Simulation summary

Bi2Cs3Rb3, thin (11-20)-oriented layer, approx. thickness 10 Å, Na instead of the outermost Cs by DFT-PBEsol → nearest-neighbor distance averaged over all atoms 3.411 Å, z_max − z_min of the atomic positions 8.682 Å, substituent–host NN distance in the slab 3.116 Å
LaO2(010) surface in Amm2, 7.4 Å thin film by DFT-r2SCAN → nearest-neighbor distance averaged over all atoms 1.992 Å, vertical distance between the film's topmost and bottommost nuclei 5.796 Å, shortest nearest-neighbor distance 1.466 Å
Co5MnTi4(110) surface in P4/mmm, 8.3 Å thin film by DFT-PBEsol → nearest-neighbor distance averaged over all atoms 2.416 Å, vertical distance between the film's topmost and bottommost nuclei 6.392 Å, shortest nearest-neighbor distance 2.283 Å
GeHfS(100) surface in P4/nmm, 9.0 Å thin film by DFT-PBEsol → nearest-neighbor distance averaged over all atoms 2.584 Å, vertical distance between the film's topmost and bottommost nuclei 7.637 Å, shortest nearest-neighbor distance 2.519 Å
BaMnP(100) surface in P4/nmm, 3.8 Å thin film by DFT-PBEsol → nearest-neighbor distance averaged over all atoms 2.505 Å, vertical distance between the film's topmost and bottommost nuclei 2.444 Å, shortest nearest-neighbor distance 2.222 Å
Cd2Pb4S3Se3(010) surface in C2/m, 18.5 Å thin film by DFT-r2SCAN → nearest-neighbor distance averaged over all atoms 2.799 Å, vertical distance between the film's topmost and bottommost nuclei 16.48 Å, shortest nearest-neighbor distance 2.570 Å
Co3Ni2Pd(101) surface in P4/mmm, 9.8 Å thin film by DFT-PBEsol → nearest-neighbor distance averaged over all atoms 2.397 Å, vertical distance between the film's topmost and bottommost nuclei 8.557 Å, shortest nearest-neighbor distance 2.290 Å
AuGeLa(11-20) surface in P-6m2, 6.6 Å thin film by DFT-r2SCAN → nearest-neighbor distance averaged over all atoms 2.758 Å, vertical distance between the film's topmost and bottommost nuclei 4.840 Å, shortest nearest-neighbor distance 2.543 Å
La5GaSe4 in I4/m, (100) surface, 14.4 Å film by DFT-r2SCAN → nearest-neighbor distance averaged over all atoms 2.992 Å, vertical distance between the film's topmost and bottommost nuclei 13.76 Å, shortest nearest-neighbor distance 2.884 Å
Rh3Pt in I4/mmm, (100) surface, 5.7 Å film by DFT-r2SCAN → nearest-neighbor distance averaged over all atoms 2.652 Å, vertical distance between the film's topmost and bottommost nuclei 3.701 Å, shortest nearest-neighbor distance 2.645 Å
AuI7Pb2(100) surface in P-1, 8.6 Å thin film by DFT-r2SCAN → nearest-neighbor distance averaged over all atoms 2.841 Å, vertical distance between the film's topmost and bottommost nuclei 7.749 Å, shortest nearest-neighbor distance 2.647 Å
MnSbS2Cl in Pnma, (010) surface, 3.8 Å film by DFT-r2SCAN (remark: not the ground state) → nearest-neighbor distance averaged over all atoms 2.385 Å, vertical distance between the film's topmost and bottommost nuclei 2.701 Å, shortest nearest-neighbor distance 2.304 Å
AlRu2W(110) surface in P4/mmm, 6.3 Å thin film by DFT-r2SCAN → nearest-neighbor distance averaged over all atoms 2.569 Å, vertical distance between the film's topmost and bottommost nuclei 4.646 Å, shortest nearest-neighbor distance 2.545 Å
LaAg3Sb2 in P-3m1, (10-10) surface, 16.0 Å film by DFT-r2SCAN → nearest-neighbor distance averaged over all atoms 2.851 Å, vertical distance between the film's topmost and bottommost nuclei 15.12 Å, shortest nearest-neighbor distance 2.652 Å
AlIrRuZr(110) surface in F-43m, 4.4 Å thin film by DFT-r2SCAN → nearest-neighbor distance averaged over all atoms 2.605 Å, vertical distance between the film's topmost and bottommost nuclei 2.460 Å, shortest nearest-neighbor distance 2.597 Å
CaNi2Sb2Zr(11-20) surface in R3m, 6.5 Å thin film by DFT-r2SCAN → nearest-neighbor distance averaged over all atoms 2.572 Å, vertical distance between the film's topmost and bottommost nuclei 4.877 Å, shortest nearest-neighbor distance 2.460 Å
HfNbPd, thin (100)-oriented layer, slab thickness of about 8 Å, indexed in the ordered cell, Pd atoms nearest the surface replaced with Pt by DFT-PBEsol → nearest-neighbor distance averaged over all atoms 2.650 Å, z_max − z_min of the atomic positions 6.672 Å, substituent–host NN distance in the slab 2.660 Å
CSiV3(001) surface in Pnma, 22.2 Å thin film by DFT-r2SCAN → nearest-neighbor distance averaged over all atoms 2.085 Å, vertical distance between the film's topmost and bottommost nuclei 21.04 Å, shortest nearest-neighbor distance 1.916 Å
Ga2PdSc3(101) surface in P4/mmm, 6.3 Å thin film by DFT-r2SCAN → nearest-neighbor distance averaged over all atoms 2.674 Å, vertical distance between the film's topmost and bottommost nuclei 5.397 Å, shortest nearest-neighbor distance 2.545 Å
NiSe6V2 in C2/m, two-dimensional (2D) nanosheet, 2-layer-thick film by r²SCAN+D3(BJ) → nearest-neighbor distance averaged over all atoms 2.388 Å, z_max − z_min of the atomic positions 9.755 Å, mean layer spacing 6.117 Å
InPd2Ti2, thin (100)-oriented layer, slab thickness of about 11 Å, indexed in the ordered cell, Pd atoms nearest the surface replaced with Cu by DFT-PBEsol → nearest-neighbor distance averaged over all atoms 2.628 Å, z_max − z_min of the atomic positions 9.290 Å, substituent–host NN distance in the slab 2.580 Å
Ni3PtSc4(11-20) surface in R-3m, 11.2 Å thin film by DFT-r2SCAN → nearest-neighbor distance averaged over all atoms 2.642 Å, vertical distance between the film's topmost and bottommost nuclei 9.084 Å, shortest nearest-neighbor distance 2.523 Å
hexagonal Si2Y(10-11) surface, 10.4 Å thin film by DFT-r2SCAN → nearest-neighbor distance averaged over all atoms 2.546 Å, vertical distance between the film's topmost and bottommost nuclei 8.858 Å, shortest nearest-neighbor distance 2.336 Å
CoNb2Si2(010) surface in C2/m, 3.7 Å thin film by DFT-r2SCAN → nearest-neighbor distance averaged over all atoms 2.395 Å, vertical distance between the film's topmost and bottommost nuclei 2.539 Å, shortest nearest-neighbor distance 2.283 Å